DFT results

Crystal  Symmetry  Case  Theory  Remark  Surface energy [J/m²]
Th2Zn17-type Sm₂Fe₁₅Al₂ (11-23)  R-3m  -  DFT (r2SCAN)  -  1.9
La2(CN2)3  C2/m  (100) surface  r2SCAN+rVV10  -  0.6
Al2AsP  P-4m2  (112) surface  r2SCAN+rVV10  -  1.1
Y₃Pt₄Ga₇ (112)  C2/m  -  r2SCAN+rVV10  -  1.4
HgInAlSe₄ (102)  I-4  -  r2SCAN+rVV10  -  0.6
Gd₃BiO₃ (100)  C2/m  -  r2SCAN+rVV10  -  0.9
BiCo₂O₆ (2-1-12)  P-31m  -  DFT (r2SCAN)  -  1.0
YTiSbO₆ (2-1-12)  P312  -  r2SCAN+rVV10  -  1.3
YAlSe₃ (101)  Pm  -  DFT (r2SCAN)  -  0.4
PdGa₃(NO₂)₄(NO₃)₁₆ (10-1)  C2  -  r2SCAN+rVV10  perhaps lowered by a distortion  0.2
Mg2Mn3O8  P63mc  (10-10) surface  r2SCAN+U  -  1.6
Hf3O  R-3c  (0001) surface  r2SCAN+rVV10  -  2.3
LiMgPdSb (110)  F-43m  -  r2SCAN+rVV10  -  0.6
AcAl₁₂ (101)  I4/mmm  -  DFT (r2SCAN)  -  0.9
Cu₂ZrTe₃ (20-1)  C2/m  -  DFT-PBEsol  -  0.2
Zr8C3O2  C2/m  (20-1) surface  DFT (r2SCAN)  -  1.9
Bi₂₄RuTe₂₃Se₂₄ (001)  Cm  -  r2SCAN+rVV10  perhaps lowered by a distortion  0.4
ThNiSn (100)  F-43m  spin polarization neglected  r2SCAN+rVV10  -  1.5
Tl₂CdBr₂Cl₂ (010)  Ama2  -  r2SCAN+rVV10  -  0.2
MnSn₁₅O₃₂ (010)  Fmmm  -  DFT (r2SCAN)  -  1.8
Sc₂PdGe (11-2)  P2₁/m  -  DFT (r2SCAN)  -  1.2
Sc₃Fe₈Al (01-15)  R3m  -  DFT (r2SCAN)  -  2.1
C15 CaAl₂ (311)  Fd-3m  -  DFT (r2SCAN)  -  1.0
alpha-LiMgP (111)  -  -  r2SCAN+rVV10  may be polar  0.9